DFT results

r²SCANh gives chalcopyrite-type NaPN2 a ΔE_f of -0.82 eV per atom.

DFT (r2SCAN) gives Nb14ZnLi12O42 (P1, triclinic) a total (electronic + ionic) dielectric constant of 35.6.

isotropic Eliashberg theory in r²SCAN gives RhY2Si (Amm2, orthorhombic) an isotropic Eliashberg T_c of 1.3 K.

DFT (r2SCAN) gives In4PtLi (I4/mcm, tetragonal) a ρ of 8.67 g/cm3, a decomposition energy (negative if stable) of 22 meV/atom, an E_coh per atom of 3.23 eV per atom and a DOS(E_F) of 0.35 per eV per atom.

DFT (r2SCAN) predicts that Pt2MnSi (Cmcm) has an imaginary part of the interband dielectric function averaged over 800–2500 nm of 14.9, a volume-normalized absorption cross-section of a small spherical particle in water, averaged over λ = 700–1350 nm of 6.3 μm² per μm³ and a volume-normalized absorption cross-section of a small spherical particle in water, averaged over λ = 400–700 nm of 13.3 μm² per μm³.

r²SCAN+U gives LaBi3Ni4O12 (P1) a ρ of 8.38 g/cm3 and a decomposition energy (negative if stable) of 36 meV/atom.

DFT (r2SCAN) gives Pt6Si5 (P21/m, monoclinic) a bulk modulus of 198 GPa.

PBEsol, with HSE06's band energies predicts that BeCd3S4 (I-42m, tetragonal) has an acoustic-mode share of the resistance to electron transport, to the nearest 5 percent of 0.00 %, a τ_m (electrons) of 40 fs, a μ_e (best axis, full e–ph matrix elements) of 320 cm2/V·s, an absolute value of the Seebeck coefficient S at n = 10¹⁸ cm⁻³ (n-type, same model) of 260 μV/K, a m*_DOS (electrons, HSE06 bands) of 0.21 m_e and an electron mobility perpendicular to the c axis in a tetragonal, trigonal or hexagonal crystal of 320 cm2/V·s.

r²SCAN, for the best-conducting or the mean polarisation predicts that Ni2LaSi (R-3m, rhombohedral) (remark: above a zero of ε1 at 3.83 eV that is too damped to count) has a lowest plasmon energy (best-conducting or mean polarization) of 13.61 eV.

DFT (r2SCAN) gives LaZrTa3O11 (C2) a magnetic moment of 0.00 μB per atom.

r²SCAN+rVV10 predicts that ordered Mg0.25Cd0.5Zn0.25Se (I-4, tetragonal) has a ρ of 5.00 g/cm3, a decomposition energy (negative if stable) of 12 meV/atom and an E_coh per atom of 3.05 eV per atom.

DFT (PBEsol) predicts that rock-salt MgSe (Fm-3m, cubic) (temperature: 300) has a phonon contribution to the thermal conductivity along c at 300 K (Peierls–Boltzmann equation, GGA-PBEsol) of 10.97 W/m·K.

G0W0 from r²SCAN gives NbZrO4 (C2/m, monoclinic) a G₀W₀ onset energy for fast impact ionization by hot electrons of 7.32 eV, a calculated G₀W₀ bandgap E_g entering the impact ionisation rates of 1.68 eV and a G_0W_0 lifetime τ_e at E − E_CBM = 15 eV of 0.98 fs.

Boltzmann equation in r²SCAN+rVV10 predicts that chalcopyrite GaSb0.5As0.5 has a coherence fraction κ_C/(κ_P + κ_C) at 300 K from r2SCAN BTE calculations of 1.00 %, a highest-to-lowest directional ratio of lattice thermal conductivity κ_l at 300 K obtained by solving the BTE with r2SCAN force constants of 1.14, a lattice thermal conductivity along the least conductive direction at 300 K (BTE, r2SCAN) of 19.90 W/m·K, an average phonon broadening relative to mode frequency at 300 K from the BTE with the r2SCAN functional of 0.50 % and an average κ_lat (r2SCAN+vdW, 300 K) of 21.7 W/m·K.

DFT (r2SCAN) gives Na2Mg3Mo4O16 (P1) a m*_e along the lightest axis of 23.45 m_e, an interband spacing to the next-higher band at the electron band edge of 0.16 eV, a minimum interband spacing to the next-higher band over near-edge electron states of 0.07 eV, a magnitude of the exchange splitting of the conduction band edge of 0.00 eV, a minimum eigenvalue of the hole effective-mass tensor of 37.40 m_e and an energy separation to the next band at the valence band maximum of 0.08 eV.

DFT (r2SCAN) gives the (210) surface of Cd6SnO8 (Fm-3m) a surface formation energy of 1.15 J m-2.

HSE06+D3 predicts that DyBrF2 (R-3m) has a ΔE_f of -3.62 eV per atom.

r²SCAN+rVV10, quasi-harmonic to first order gives Sr2MnAs2 (Ibam) a r²SCAN orientation-averaged coefficient of linear thermal expansion at 300 K of 13.1 ×10⁻⁶ K⁻¹, a r2SCAN average linear TEC in the range 300–1000 K of 13.4 ×10⁻⁶ K⁻¹, a mode-averaged Grüneisen parameter at 300 K calculated with the r²SCAN functional of 1.31 and a constant-volume thermal pressure coefficient at 300 K from the r2SCAN functional of 1.93 MPa/K.

hybrid DFT (HSE06) gives ordered Mg0.75Cd0.25Se (P-43m, cubic) a calculated bandgap of 2.99 eV.

r²SCAN+rVV10 gives In2Sr3P4 (Pnnm, orthorhombic) a calculated bandgap of 0.98 eV.

phonons alone in PBEsol, with the spins held in order, at 300 K predicts that Fe3B4 (Immm) has an electron MFP for e-ph scattering ℓ_e-ph(300 K) of 4.2 nm and an intrinsic (phonon-limited) resistivity ρ at 300 K of 41.94 μΩ-cm.

DFT (r2SCAN) gives Zr3Sb (I-4, tetragonal) a ΔE_f of -0.58 eV per atom.

DFT (r2SCAN) gives LaAs2 (P21/c, monoclinic) a ΔE_f of -1.24 eV per atom.

r²SCANh predicts that monoclinic Cu2SiS3 has a total (electronic + ionic) dielectric constant of 8.8.

DFT (r2SCAN) predicts that Cr2Li2O7 (C2/c, monoclinic) has a ρ of 2.68 g/cm3, a decomposition energy (negative if stable) of -7 meV/atom and an E_coh per atom of 4.71 eV per atom.

Boltzmann equation in r²SCAN, with Mg's mass set to 65.4 predicts that Mg4ZnSe5 (R3m) (temperature: 300, mass of: Mg, mass: 65.4) has an off-diagonal share of the phonon thermal conductivity at 300 K from r2SCAN Boltzmann transport with one atomic species assigned a different mass of 1.48 %, a four-phonon contribution to the total scattering rate of heat-carrying phonons at 300 K with one element's mass modified (BTE, r2SCAN) of 13.5 %, a phonon mean free path at 50% cumulative lattice thermal conductivity at 300 K (BTE, r2SCAN, one element's mass changed) of 62.4 nm, a lattice thermal conductivity along the a axis at 300 K from the Boltzmann transport equation in r2SCAN with the atomic mass of one element changed of 12.96 W/m·K, a r2SCAN lattice thermal conductivity κ_lat in the b direction at 300 K from the Boltzmann transport equation with one element's mass altered of 12.96 W/m·K and a κ_ph ∥ c (300 K, phonon BTE, DFT-r2SCAN, modified mass for one element) of 10.34 W/m·K.

Meep, on r²SCAN with the gap of HSE06 gives LiScSiO4 (Pnma) an extinction ratio of the wire-grid polariser at a wavelength of 193 nm of 0.0 dB and an optical transmission through the wire-grid polarizer (WGP) at 193 nm of 96 %.

r²SCAN+U gives Cu2VO7As (Cm, monoclinic) a ΔE_f of -1.50 eV per atom.

r²SCAN with independent particles and G0W0's gap, at 589 nm predicts that wurtzite ZnS (P63mc) (gap: G0W0, wavelength: 589, thickness: 500) has an index of refraction at λ = 589 nm (if hν is below the direct bandgap) of 2.32 and a double refraction at 589 nm (if that is longer than the direct-gap wavelength) of 0.017.

DFT (PBEsol) gives Al3Ba3N5 (P-1, triclinic) (temperature: 300) a phonon contribution to the thermal conductivity along c at 300 K (Peierls–Boltzmann equation, GGA-PBEsol) of 4.18 W/m·K.

DFT (PBEsol) gives MnPd6Sb (P4/mmm) a maximum spin polarization of the phonon-limited current over all directions of 0.00 %, an absolute value of the average spin polarisation of the phonon-limited current of 0.00 % and a ρ_el-ph (T = 300 K, lowest-resistivity direction) of 25.28 μΩ-cm.

DFT (r2SCAN) gives the (2 1 1) surface plane of CdTm2Ge2 (P4/mbm, tetragonal) an electron work function of 3.81 eV.